Simulation summary

[PBEsol] Cs2NaScI6 in Fm-3m, (110) surface, slab thickness = 8.4 Å: surface energy per unit area = 0.12 J/m^2